Computed values

Formula; Space group; Theory; Onset of the high-absorption region (α ≥ 10/μm) [eV]; 589 nm reflectivity [%]; Refractive index at 589 nm; Extinction coefficient κ (λ = 589 nm); Refractive index at 193 nm; Extinction coefficient κ (λ = 193 nm)
B₄As₃P; P4̄3m, cubic; MGGAC; 4.117; 24.84; 2.987; 0.006; 4.923; 3.583
HfZr₂TiSi₄O₁₆; P4̄m2, tetragonal; HSE06; 4.790; 10.07; 1.930; 0.000; 2.089; 0.306